| formula | symmetry | system | functional | remark | result | expt. |
|---|---|---|---|---|---|---|
| Cu3AgAl3 | P1 | P1 order with 42% unlike pairs | vdW-DF2 | - | density of states N(E) averaged over approximately EF ± 0.4 eV 0.302 states/eV per atom | - |
| CoBaO2 | Cmme, no. 67 | -1.5% biaxial strain in the (010) plane | r2SCAN | doubtful: the run may have ended in a false, metastable or unconverged electronic or spin state | density of states N(E) averaged over approximately EF ± 0.4 eV 0.646 states/eV per atom; maximum spin magnetic moment on a single atom 2.305 μB | - |
| Sn2CuAuNi8 | P3m1, no. 156 | - | HSE06 | - | density of states N(E) averaged over approximately EF ± 0.4 eV 0.493 states/eV per atom | - |
| L12 FePd3 | Pm-3m | spins ferromagnetic | WC | - | density of states N(E) averaged over approximately EF ± 0.4 eV 0.966 states/eV per atom; spin polarization P close to the Fermi level -48.41 %; maximum spin magnetic moment on a single atom 3.328 μB | FePd3 (AuCu3 type, Pm-3m): ordered moment = 2.73 μB (for Fe, literature value, atomic order possibly incomplete) |
| CdAl7Ir2Ba2 | P2/m, no. 10 | - | PBEsol | - | density of states N(E) averaged over approximately EF ± 0.4 eV 0.445 states/eV per atom; GH 32.45 GPa; VRH Young's modulus 81.66 GPa; ν_VRH 0.258; polycrystalline longitudinal elastic wave velocity vl 4.007 km/s; polycrystalline shear wave velocity 2.288 km/s | - |
| AgRh2Ge | Pm-3m, no. 221 | - | r2SCAN | - | density of states N(E) averaged over approximately EF ± 0.4 eV 0.498 states/eV per atom; energy relative to the ordered Fm-3m structure -40.32 meV atom⁻¹ | - |
| AgC2Se2O6F6 | P-1, no. 2 | on the lattice of AgC2S2O6F6 | PBEsol+D3(BJ) | - | density of states N(E) averaged over approximately EF ± 0.4 eV 0.163 states/eV per atom | - |
| Nb8Co4SnSb3 | Cm | on the lattice of Hf8Co4SnSb3 | r2SCAN | - | density of states N(E) averaged over approximately EF ± 0.4 eV 0.598 states/eV per atom; spin polarization P close to the Fermi level 1.93 %; maximum spin magnetic moment on a single atom 1.518 μB | - |
| In2Sb2B3N7 | Imm2, no. 44 | on the lattice of In2Al2B3N7 | r2SCAN | - | density of states N(E) averaged over approximately EF ± 0.4 eV 0.095 states/eV per atom | - |
| InPd2Pt3 | Fddd, no. 70 | at 10 GPa | r2SCAN | - | density of states N(E) averaged over approximately EF ± 0.4 eV 0.757 states/eV per atom | - |
| Sn4Rh | P3_121, no. 152 | at 1 GPa | r2SCAN+D3(BJ)-ATM | - | density of states N(E) averaged over approximately EF ± 0.4 eV 0.282 states/eV per atom | - |
| Fe3N2 | I4/mmm, no. 139 | spins ferromagnetic | MS-B86bl | - | density of states N(E) averaged over approximately EF ± 0.4 eV 0.624 states/eV per atom; spin polarization P close to the Fermi level -22.16 %; maximum spin magnetic moment on a single atom 2.553 μB | - |